formula	space group	method	result
Sc$_2$CuGe	P2$_1$/m	r2SCAN meta-GGA	crystallographic density D$_x$ 5.10 g cm⁻³; formation energy with respect to competing phases 67 meV per atom; cohesive energy E$_c$ 4.58 eV/atom; density of states at the Fermi level 0.60 per eV per atom
Ca$_7$AuNb$_8$F$_{48}$	P$\bar{1}$	r2SCAN meta-GGA	crystallographic density D$_x$ 3.00 g cm⁻³; formation energy with respect to competing phases 86 meV per atom; cohesive energy E$_c$ 5.23 eV/atom; density of states at the Fermi level 0.33 per eV per atom
MgFeSiO$_4$ olivine	-	r²SCAN+U	crystallographic density D$_x$ 3.83 g cm⁻³; formation energy with respect to competing phases 2 meV per atom
GeAs$_4$Te$_7$	P$\bar{3}$m1	vdW-DF3-opt2	crystallographic density D$_x$ 6.35 g cm⁻³; formation energy with respect to competing phases 0 meV per atom
CdNbOF$_5$·4H$_2$O	P2$_1$	r²SCAN+U+rVV10	crystallographic density D$_x$ 3.15 g cm⁻³; formation energy with respect to competing phases -2 meV per atom
Hg$_4$MnIn$_2$Te$_8$	I$\bar{4}$m2	r²SCAN+rVV10	crystallographic density D$_x$ 6.82 g cm⁻³; formation energy with respect to competing phases 5 meV per atom; cohesive energy E$_c$ 2.43 eV/atom
Ge$_2$Te$_3$	C2/m	r2SCAN meta-GGA	crystallographic density D$_x$ 4.59 g cm⁻³; formation energy with respect to competing phases 20 meV per atom; cohesive energy E$_c$ 2.95 eV/atom
CaMgP2O7	P-1	r²SCAN+U	crystallographic density D$_x$ 3.14 g cm⁻³; formation energy with respect to competing phases 0 meV per atom
Hg$_3$Zn$_2$TeS$_4$	Imm2	r²SCAN+rVV10	crystallographic density D$_x$ 6.78 g cm⁻³; formation energy with respect to competing phases 69 meV per atom; cohesive energy E$_c$ 2.49 eV/atom
Heusler Rh$_2$MnSn	Fm$\bar{3}$m	r2SCAN meta-GGA	crystallographic density D$_x$ 10.31 g cm⁻³; formation energy with respect to competing phases -82 meV per atom; cohesive energy E$_c$ 4.94 eV/atom; density of states at the Fermi level 0.29 per eV per atom
Cs$_2$CuNbS$_4$	Fddd	r2SCAN meta-GGA	crystallographic density D$_x$ 3.64 g cm⁻³; formation energy with respect to competing phases -24 meV per atom; cohesive energy E$_c$ 4.23 eV/atom
Ba16HfSn7S32	P1	r²SCAN+rVV10	crystallographic density D$_x$ 4.37 g cm⁻³; formation energy with respect to competing phases 12 meV per atom; cohesive energy E$_c$ 4.69 eV/atom